{"compound": "monoclinic (P21/c) ZrO2 with Er on 6.25% of the cation sites and compensating vacancies on 1.56% of the O sites", "system": "stress-free, one quasi-random Zr30Er2O63 cell", "method": "HSE06 on r2SCAN+rVV10 geometries", "remark": "not checked against measurements; 4f levels left out", "highest filled level relative to the polar Pca21 phase's (aligned at the anions) [eV]": 0.02, "lowest empty level relative to the polar Pca21 phase's (aligned at the anions) [eV]": 0.28}